First-principles data

We ran r2SCAN+rVV10 on a rhombohedral CsYAc2Sb2Te2(0001) slab in R-3m and found that its ionisation energy is 1.4 eV.

When fcc La is calculated with GGA-PBEsol, the surface energy weighted by Wulff facet area fractions is 0.82 J m⁻², the largest {hkl} Wulff area fraction is 39 %, the ECS flatness is 1, the elongation of the Wulff shape is 1, the Wulff crystal sphericity is 0.95 and the formation energy of a 5 nm nanoparticle is 0.218 eV atom⁻¹.